Relaxed structures from a DFT study of anatase TiO2 with 1 Be for Ti and 2 Sb for Ti in 16 formula units; lowest arrangement found, stress-free

They can include metastable forms, forms that only their symmetry keeps from distorting, and reference structures, such as a clean host or a free molecule. Many lattices were held, and may come from another functional. Learned potentials proposed many of the starting structures, and made any amorphous part.

A crystal, started in the anatase structure (1 Be, 32 O, 2 Sb and 13 Ti atoms), loosely relaxed in PBEsol with the lattice free:
48
Lattice="7.6079 0.0041 -0.015 0.0041 7.5813 -0.0013 -0.0186 -0.0016 9.5859" pbc="T T T"
Ti 3.792 3.846 0.016
Ti 3.797 0.077 0.153
O 3.989 1.928 0.444
O 7.531 1.91 0.393
O 0.06 5.693 0.42
O 3.732 5.675 0.356
O 3.869 3.807 1.948
Be 4.295 2.288 1.976
O 7.531 3.842 1.96
O 3.805 7.495 1.975
O 7.541 7.555 1.971
Sb 7.517 1.908 2.383
Ti 3.778 5.694 2.375
Ti 7.542 5.701 2.461
O 1.845 1.914 2.805
O 5.592 1.93 2.82
O 1.871 5.663 2.835
O 5.678 5.689 2.828
O 7.499 1.867 4.404
O 3.777 5.657 4.399
O 7.573 5.708 4.379
O 3.78 1.936 4.658
Sb 1.863 1.886 4.768
Ti 1.904 5.682 4.753
Ti 5.657 5.687 4.809
Ti 5.522 1.883 4.864
O 1.812 3.819 5.225
O 5.702 3.806 5.228
O 1.868 7.541 5.226
O 5.656 7.566 5.231
O 1.814 1.889 6.776
O 5.721 1.893 6.823
O 1.909 5.683 6.806
O 5.663 5.688 6.799
Ti 5.668 3.795 7.18
Ti 5.648 7.566 7.212
Ti 1.906 3.829 7.253
Ti 1.943 7.543 7.284
O 3.779 0.029 7.59
O 3.778 3.758 7.573
O 7.581 3.828 7.592
O 7.583 7.541 7.613
O 1.888 0.08 9.204
O 1.877 3.735 9.175
O 5.687 3.884 9.159
O 5.677 7.516 9.191
Ti 7.548 3.865 9.505
Ti 7.551 7.534 9.504

A crystal, started in the anatase structure (1 Be, 32 O, 2 Sb and 13 Ti atoms), loosely relaxed in PBEsol with the lattice free:
48
Lattice="7.5946 0.0049 -0.0069 0.0049 7.5862 -0.0171 -0.0085 -0.0212 9.6096" pbc="T T T"
Ti 3.804 3.821 0.017
Ti 3.77 0.003 0.059
O 3.922 1.89 0.441
O 7.498 1.912 0.414
O 0.11 5.639 0.416
O 3.74 5.668 0.44
O 7.566 7.579 1.928
O 0.072 3.774 1.983
O 3.765 3.782 2
O 3.857 7.579 2.016
Ti 0.065 1.934 2.414
Ti 3.802 1.9 2.37
Ti 3.831 5.669 2.427
Ti 0.001 5.641 2.473
O 1.92 1.858 2.816
O 5.718 5.618 2.774
O 1.92 5.698 2.821
O 5.721 1.973 2.865
O 0.061 1.86 4.394
O 3.784 1.951 4.395
O 3.809 5.636 4.386
O 0.03 5.712 4.382
Ti 1.941 5.664 4.784
Ti 1.942 1.894 4.869
Sb 5.717 1.908 4.889
Ti 5.712 5.792 4.851
O 5.668 7.571 4.935
O 1.872 3.781 5.213
O 5.771 3.853 5.217
O 1.956 7.567 5.208
O 1.982 1.899 6.783
O 5.676 1.996 6.828
O 1.944 5.651 6.775
O 5.648 5.712 6.779
Ti 1.956 7.548 7.147
Ti 1.93 3.8 7.211
Ti 5.684 3.812 7.254
O 0.03 3.83 7.645
Be 5.275 6.991 7.599
O 0.155 7.544 7.6
O 3.791 3.845 7.653
O 3.776 7.46 7.693
O 5.662 7.346 9.121
O 1.917 3.662 9.206
O 5.702 3.832 9.219
O 1.938 0.065 9.3
Sb 7.562 7.545 9.525
Ti 0.02 3.778 9.556

A crystal, started in the anatase structure (1 Be, 32 O, 2 Sb and 13 Ti atoms), loosely relaxed in PBEsol with the lattice free:
48
Lattice="7.59 -0.0042 -0.0024 -0.0042 7.6036 0.0273 -0.003 0.034 9.5936" pbc="T T T"
Ti 3.786 0.005 0.014
O 3.816 1.896 0.42
O 0.035 1.952 0.405
O 3.762 5.714 0.431
O 0.037 5.776 0.465
O 3.798 0.005 1.981
O 7.572 0.026 1.977
O 3.758 3.808 1.991
O 0.028 3.861 2.321
Ti 0.031 5.636 2.302
Sb 0 1.944 2.382
Ti 3.786 1.906 2.356
Ti 3.734 5.691 2.368
O 1.936 1.886 2.833
O 5.655 1.921 2.842
O 5.667 5.727 2.847
O 1.909 5.759 2.86
O 0.003 1.856 4.401
O 3.794 1.964 4.389
O 3.764 5.683 4.422
O 0.023 5.835 4.436
Sb 5.694 5.725 4.839
Ti 1.935 1.938 4.875
Ti 5.639 1.956 4.865
Ti 1.862 5.741 4.85
O 1.965 0.028 5.235
O 1.857 3.831 5.223
O 5.745 3.799 5.245
O 5.626 0.049 5.259
O 1.968 1.915 6.793
O 5.65 1.92 6.816
O 1.84 5.733 6.823
O 5.769 5.72 6.844
Ti 1.925 0.035 7.2
Ti 1.955 3.859 7.217
Ti 5.712 0.078 7.287
Ti 5.781 3.813 7.412
O 0.017 0.086 7.604
O 3.784 3.858 7.57
O 3.797 7.587 7.648
O 0.04 3.615 7.668
O 5.694 0.031 9.198
O 1.919 0.061 9.187
Be 0.426 3.266 9.177
O 1.915 3.753 9.172
O 5.608 3.847 9.207
Ti 3.784 3.843 9.587
Ti 0.026 7.564 9.615

A crystal, started in the anatase structure (1 Be, 32 O, 2 Sb and 13 Ti atoms), loosely relaxed in PBEsol with the lattice free:
48
Lattice="7.5884 -0.0036 0.001 -0.0036 7.6 0.0328 0.0012 0.0407 9.6106" pbc="T T T"
Sb 3.778 3.764 0.029
Ti 3.783 0.075 0.119
O 3.734 1.851 0.112
O 0.018 1.925 0.428
O 3.808 5.67 0.445
O 7.543 5.672 0.443
O 3.743 3.757 2.011
O 7.56 3.809 1.976
O 3.749 7.522 1.984
O 0 7.591 2.001
Ti 3.767 5.764 2.437
Ti 7.56 1.929 2.486
Ti 7.555 5.656 2.483
O 5.754 1.927 2.835
Be 3.364 2.478 2.844
O 5.67 5.683 2.842
O 1.866 2.004 2.858
O 1.862 5.667 2.85
O 3.737 2.132 4.363
O 3.763 5.666 4.435
O 7.56 5.784 4.414
O 7.581 1.863 4.451
Ti 5.584 1.917 4.658
Ti 1.84 1.892 4.8
Ti 1.876 5.712 4.815
Ti 5.647 5.723 4.821
O 5.585 0.036 5.159
O 1.792 3.832 5.222
O 5.729 3.821 5.19
O 1.937 7.618 5.219
O 1.923 1.917 6.797
O 5.633 1.92 6.778
O 1.843 5.718 6.786
O 5.714 5.722 6.763
Ti 5.613 0.031 7.111
Ti 1.847 3.807 7.14
Ti 5.703 3.772 7.111
Ti 1.973 7.602 7.178
O 7.573 0.049 7.589
O 7.569 3.79 7.623
O 3.778 3.879 7.609
O 3.783 7.548 7.596
O 5.707 3.811 9.168
O 1.845 3.873 9.17
O 1.904 7.56 9.185
O 5.649 7.62 9.186
Sb 7.573 0.042 9.579
Ti 7.565 3.837 9.612

A crystal, started in the anatase structure (1 Be, 32 O, 2 Sb and 13 Ti atoms), loosely relaxed in PBEsol with the lattice free:
48
Lattice="7.6136 -0.0031 0.0005 -0.0031 7.5952 0.0339 0.0007 0.0422 9.575" pbc="T T T"
Ti 3.855 0.038 0.137
Sb 7.582 0.028 0.085
O 3.748 1.925 0.426
O 0.041 1.947 0.453
O 3.843 5.712 0.474
O 7.534 5.689 0.491
O 3.742 3.822 2.036
O 3.878 7.601 2.044
O 0.072 3.809 2.051
O 7.559 7.599 2.09
Ti 3.862 1.975 2.427
Ti 3.817 5.684 2.449
Ti 0.003 5.631 2.529
Ti 0.085 1.965 2.62
O 5.692 1.982 2.777
O 1.909 5.739 2.843
O 1.936 1.736 2.863
O 5.7 5.638 2.86
Be 2.325 1.366 4.359
O 3.817 1.843 4.373
O 7.513 1.927 4.417
O 3.814 5.75 4.428
O 7.599 5.72 4.437
Ti 5.692 1.967 4.787
Ti 1.92 5.624 4.818
Ti 5.687 5.688 4.84
O 5.7 0.025 5.213
O 1.926 0.085 5.178
O 5.664 3.837 5.233
O 1.923 3.895 5.287
O 5.669 1.942 6.799
O 5.71 5.724 6.818
O 1.858 5.765 6.811
Ti 5.63 0.034 7.089
Sb 1.908 0.078 7.136
O 1.911 1.984 7.144
Ti 1.889 3.766 7.153
Ti 5.676 3.816 7.255
O 7.562 0.051 7.633
O 3.794 3.896 7.635
O 7.588 3.852 7.644
O 3.824 7.608 7.661
O 5.67 0.098 9.177
O 5.69 3.821 9.207
O 1.887 3.953 9.237
O 1.915 7.567 9.226
Ti 0.001 3.843 9.566
Ti 3.743 3.882 9.582

A crystal, started in the anatase structure (1 Be, 32 O, 2 Sb and 13 Ti atoms), relaxed in PBEsol with the lattice free:
48
Lattice="7.5936 -0.004 -0.0018 -0.004 7.6024 0.0216 -0.0021 0.0269 9.5973" pbc="T T T"
Ti 3.768 7.506 0.075
O 0.081 1.911 0.409
O 3.767 1.885 0.437
O 7.522 5.645 0.409
O 3.9 5.66 0.428
O 0.083 3.779 1.977
O 3.761 3.774 1.995
O 3.856 7.564 2.036
O 7.563 7.574 1.952
Ti 3.785 1.882 2.341
Ti 0.079 1.935 2.389
Ti 0.002 5.643 2.483
Ti 3.864 5.648 2.451
O 1.921 1.854 2.817
O 5.72 1.95 2.821
O 5.722 5.579 2.796
O 1.922 5.705 2.818
O 0.059 1.841 4.376
O 3.782 1.928 4.385
O 3.815 5.611 4.396
O 0.031 5.699 4.395
Sb 5.714 1.848 4.842
Ti 1.94 5.697 4.784
Ti 1.938 1.921 4.861
Ti 5.712 5.76 4.903
O 5.661 7.536 4.918
O 1.871 3.801 5.201
O 5.775 3.761 5.231
O 1.953 7.587 5.22
O 5.672 1.842 6.813
O 1.951 1.916 6.766
O 5.679 5.622 6.764
O 1.994 5.676 6.78
Ti 1.944 3.825 7.199
Ti 5.7 3.885 7.217
Ti 1.961 7.58 7.157
Be 5.268 0.564 7.62
O 0.034 3.802 7.621
O 3.807 3.769 7.628
O 0.162 7.598 7.61
O 3.78 0.083 7.685
O 5.666 0.189 9.122
O 5.71 3.744 9.204
O 1.925 3.859 9.187
O 1.945 7.538 9.3
Ti 0.013 3.825 9.537
Sb 7.563 7.595 9.539
Ti 3.809 3.794 9.606

A crystal, started in the anatase structure (1 Be, 32 O, 2 Sb and 13 Ti atoms), relaxed in r2SCAN+rVV10 with the lattice free:
48
Lattice="7.5952 -0.0041 -0.0037 -0.0041 7.6021 0.0187 -0.0046 0.0233 9.5576" pbc="T T T"
Ti 3.766 7.501 0.065
O 0.096 1.901 0.393
O 3.752 1.879 0.43
O 3.914 5.658 0.416
O 7.508 5.65 0.387
O 7.552 7.572 1.937
O 0.089 3.775 1.97
O 3.757 3.77 1.989
O 3.868 7.562 2.032
Ti 3.788 1.872 2.333
Ti 0.075 1.924 2.377
Ti 3.867 5.641 2.439
Ti -0.003 5.644 2.467
O 1.92 1.84 2.802
O 5.723 1.955 2.805
O 5.726 5.569 2.778
O 1.922 5.711 2.794
O 0.051 1.838 4.369
O 3.791 1.936 4.38
O 3.818 5.604 4.382
O 0.031 5.706 4.38
Sb 5.717 1.848 4.821
Ti 1.939 1.918 4.835
Ti 1.942 5.695 4.759
Ti 5.716 5.769 4.888
O 5.655 7.545 4.874
O 1.867 3.798 5.169
O 5.78 3.756 5.199
O 1.961 7.587 5.19
O 1.944 1.915 6.744
O 5.679 5.629 6.745
O 5.676 1.836 6.782
O 1.995 5.676 6.754
Ti 1.955 7.579 7.125
Ti 1.939 3.823 7.167
Ti 5.7 3.885 7.182
O 3.782 0.087 7.649
Be 5.256 0.586 7.599
O 0.03 3.8 7.582
O 3.807 3.761 7.587
O 0.158 7.594 7.57
O 5.67 0.201 9.091
O 5.71 3.724 9.169
O 1.922 3.867 9.152
O 1.933 7.513 9.275
Ti 0.012 3.818 9.501
Sb 7.558 7.589 9.489
Ti 3.808 3.786 9.564

A crystal, started in the anatase structure (1 Be, 32 O, 2 Sb and 13 Ti atoms), relaxed in LDA with the lattice free:
48
Lattice="7.5321 -0.0036 -0.0021 -0.0036 7.5383 0.0178 -0.0025 0.022 9.5089" pbc="T T T"
Ti 3.783 3.736 0.007
Ti 3.745 7.449 0.061
O 0.083 1.892 0.4
O 3.734 1.863 0.424
O 3.871 5.612 0.42
O 7.458 5.598 0.402
O 7.5 7.51 1.932
O 0.085 3.746 1.958
O 3.728 3.74 1.976
O 3.828 7.5 2.016
Ti 3.756 1.862 2.319
Ti 0.074 1.912 2.367
Ti 3.827 5.6 2.424
Ti -0.001 5.597 2.458
O 1.906 1.833 2.791
O 5.675 1.936 2.791
O 5.676 5.529 2.772
O 1.907 5.658 2.784
O 0.057 1.82 4.339
O 3.754 1.923 4.345
O 3.785 5.554 4.359
O 0.03 5.656 4.36
Ti 1.924 5.644 4.739
Sb 5.668 1.835 4.803
Ti 1.922 1.899 4.81
Ti 5.665 5.707 4.86
O 5.605 7.475 4.87
O 1.847 3.765 5.149
O 5.735 3.735 5.185
O 1.942 7.523 5.159
O 1.938 1.897 6.709
O 1.977 5.627 6.715
O 5.632 5.587 6.714
O 5.625 1.827 6.759
Ti 1.924 3.786 7.13
Ti 1.945 7.514 7.084
Ti 5.654 3.854 7.159
Be 5.24 0.532 7.533
O 0.033 3.767 7.547
O 0.148 7.533 7.522
O 3.755 0.072 7.602
O 3.776 3.738 7.553
O 5.618 0.181 9.037
O 5.664 3.704 9.125
O 1.909 3.823 9.106
O 1.928 7.466 9.197
Sb 7.502 7.525 9.441
Ti 0.02 3.785 9.454
